First-principles data

formula	symmetry	case	theory	calculated minimum direct energy gap [eV]
ordered LiGa₀.₅Al₀.₅O₂	C2/m	under biaxial strain of +2% in the (001) plane, other dimensions fixed	PBE0@PBE	6.851
Cd2Zn2S3Se	P3m1	-	GGA-PBE	0.899